Calculated properties

PBEsol gives a neutral Pt-on-Sb antisite (site 2 of 3) in Sr2PtNi3Sb4 (P-4m2) (30-atom cell) an electronic density of states near the Fermi level (within about 0.4 eV) of 0.605 states/eV per atom.

PBEsol gives AlAuCu2Mg4 (C2/m) a mass density of 5.612 g cm⁻³, a ⟨dNN⟩ of 2.719 Å and an average nearest-neighbor distance around Al (CN = 8) of 2.827 Å.

CHGNet 0.3.0 (machine-learned potential) predicts that O4TiV (Imm2) has a cell volume per atom of 11.7 A^3/atom.

v2-sregTM gives YScIrNi (F-43m) a calculated energy band gap of 0.00 eV.

r2SCAN predicts that neutral antisite In on the Ti sublattice in InPdTi (P6_3/mmc) (simulation box of 36 atoms) has an electronic density of states near the Fermi level (within about 0.4 eV) of 0.680 states/eV per atom.

HSE06+D3 gives a 2D form of digallium pentatelluride (C2/m) (1 monolayer) a cleavage energy of 0.21 J m-2.

r2SCAN gives B2CCeRh2 (100) (I4/mmm) (5.7 Å thick film) an electron work function of 3.98 eV.

LDA predicts that a neutral vacancy on the Ga sublattice (next to 3 As and 1 Sb) in AsGa6P2Sb3 (P3m1) (pure-element reservoirs, 36-atom supercell) (remark: doubtful: it includes the strain energy of another functional's geometry) has a defect formation energy of 2.72 eV.

SOGGA predicts that a neutral vacancy on the Zn sublattice (14-fold site) in Co2YZn10 (C2/m) (pure-element reservoirs, 26-atom supercell) (remark: doubtful: it includes the strain energy of another functional's geometry) has a defect formation energy of 1.57 eV.

r2SCAN predicts that a neutral Al-on-Fe antisite (next to 4 Al, 3 Co and 7 Fe) in Fe4CoAl2 (R-3m) (28-atom cell, from the pure elements) (remark: doubtful) has a defect formation energy of -0.19 eV.

r2SCAN predicts that Ti-site Ta in Al2Cl8Ti (C2/c) (site fraction 1/4) has a net spin magnetic moment per cell of 9 μ_B and a maximum site-projected spin moment of 1.869 μ_B.

r2SCAN predicts that the (110) surface of CuV2O6 (P-1) (6.4 Å film) has a surface energy per unit area of 0.57 J m-2.